DFT results

non-SCC DFTB (tight binding) run on quartz (SiO2) (P3_221, No. 154), +1% biaxial strain in the (0001) plane finished: total energy per atom referenced to zero strain = 0.564 meV per atom, average in-plane normal stress (+ tensile, − compressive) = 0.729 GPa
PET-OMat-S (machine-learned potential) run on AuAg3 (Cmmm), +3% uniaxial strain along [001], other dimensions held finished: total energy per atom referenced to zero strain = 5.737 meV per atom, σ_uniaxial (tensile > 0) = 3.259 GPa